Computed values

[PBE] GeSc2S4 in I-4m2, tetragonal: calculated band-gap energy = 0.52 eV
[r2SCAN+D3(BJ)] MgZnTe2 in R3m, rhombohedral: calculated band-gap energy = 1.92 eV
[PBEsol] HfZr3N4 in C2/m, monoclinic, under uniaxial strain of -2.4% in the [100] direction: calculated band-gap energy = 0.00 eV
[r²SCAN] Li2TaNbO6 in R-3, +2.4% uniaxial strain along [1-100]: calculated band-gap energy = 3.16 eV
[SCAN] trigonal Se in P3221, trigonal, at a pressure of 1.5 GPa: calculated band-gap energy = 0.50 eV; vs measured: Se (grey (trigonal), P3121) at ambient pressure: band gap = 1.8 eV
[HSEsol] Y3Sc4N7 in R-3m, rhombohedral, R-3m site ordering, fraction of unlike pairs = 29%: calculated band-gap energy = 0.85 eV
[r²SCAN] W2Ru2GeSi7 in Pm, monoclinic: calculated band-gap energy = 0.00 eV
[PBE] LiFePO4 in R-3, rhombohedral, biaxially strained by +1.5% in the (0001) plane (remark: not the ground state): calculated band-gap energy = 0.00 eV
[GW (G0W0 from PBE)] Cu2ScGaO4 in P-3m1, trigonal: calculated band-gap energy = 2.00 eV
[HSE06] MgCd2ZnO4 in R3m, rhombohedral: calculated band-gap energy = 1.74 eV
[HSEsol] SnGeSi8 in R3m, rhombohedral: calculated band-gap energy = 0.46 eV
[GW (G0W0 from PBE)] In2AlP3 in P3m1, +2% biaxial strain in the (11-20) plane, other dimensions held: calculated band-gap energy = 1.31 eV
[optB88-vdW] Sr2IrNiO6 in I4/m, at 8 GPa: calculated band-gap energy = 0.00 eV
[HSE06@PBE] BiSb3Se2Te4 in Cm, +0.8% biaxial strain in the (001) plane (remark: doubtful: the gap is so narrow that the bands may be crossed or inverted): calculated band-gap energy = 0.09 eV
[LDA] SiGe in R-3m: calculated band-gap energy = 0.32 eV; vs measured: Si0.5Ge0.5 (alloy, amorphous): optical gap = 1.43 eV (film, hydrogenated a-Si,Ge:H, about 50 at.% Ge, magnetron sputtered, Tauc plot)
[PBE0@PBE] WMoTe4 in Cc, monoclinic: calculated band-gap energy = 1.86 eV
[PBE0] ScGe2SbTe5 in P3m1, trigonal, under uniaxial strain of -1% in the [11-20] direction: calculated band-gap energy = 1.22 eV
[LDA+U] MgZnO2 in P3m1, trigonal, (0001) plane strained biaxially by +1.5%, remaining dimensions unchanged: calculated band-gap energy = 2.12 eV; vs measured: Mg0.5Zn0.5O (alloy): band gap = 4.5 eV (film)
[HSE06@PBE] GaAlN2 in Cm: calculated band-gap energy = 3.94 eV
[GLLB-SC] Cu2CdSnO4 in C2/m, monoclinic, biaxially strained by -2.4% in the (100) plane: calculated band-gap energy = 1.23 eV
[r²SCAN] Ti2V2Si3Hf in Pm, monoclinic: calculated band-gap energy = 0.00 eV
[PBEsol] Si2CGe in Pm, monoclinic, at a pressure of 4.5 GPa: calculated band-gap energy = 0.00 eV
[GW (G0W0 from PBE)] wurtzite BeO, +3% uniaxial deformation along [11-20], cell otherwise fixed: calculated band-gap energy = 9.97 eV; vs measured: unstrained BeO (P63mc): band gap = 10.6 eV
[PBE] YNi5 in P6/mmm, hexagonal: calculated band-gap energy = 0.00 eV; vs measured: band gap = 0 eV (Haucke compound, a metal, no gap)